First-principles data

Q: What does SOGGA give for a neutral Se vacancy (site 6 of 8) in HgZnSe2 (P3m1) (48-atom cell, from the pure elements) (remark: doubtful: it includes the strain energy of another functional's geometry)?
A: The ΔEf is 2.26 eV.

Q: What does PBEsol+DMFT give for Ge substituting for Al in Heusler NbCo2Al (Fm-3m) (substituted fraction x = 1/8)?
A: The largest persistent d-electron local moment in the paramagnet is 0.606 μ_B and the instantaneous d-shell moment (maximum over sites) is 1.708 μ_B.

Q: What does r2SCAN give for Co4Rh2Ni5 (P1)?
A: The magnetic moment per atom is 1.18 μB/atom.

Task: estimate the PET-OMat-S (machine-learned potential) result for the (10-10) Co2Ni2Cu surface (P-3m1) (6.4 Å thick film).
Answer: surface energy 2.53 J/m²

Q: What does PBEsol give for Eu2Mg4SiGe3 (Amm2)?
A: The E_f is -0.49 eV atom⁻¹.

Task: estimate the vdW-DF2 result for the (11-20) surface of AcCuF6 (R-3m) (3.6 Å film).
Answer: ionisation energy 8.52 eV

Q: What does AM05 give for Cl substituting for O (next to 2 Cd, 2 Mg and 2 Zn) in MgCdZn2O4 (Cmmm) (substituted fraction x = 1/16) (remark: doubtful: it includes the strain energy of another functional's geometry)?
A: The ΔE_sub is 3.80 eV.

Task: estimate the r2SCAN result for a neutral Al monovacancy (4-fold site) in Mg2Al3GaO8 (Cm) (56 atoms per supercell).
Answer: total magnetic moment per cell 3 μ_B and maximum site-projected spin moment 0.604 μ_B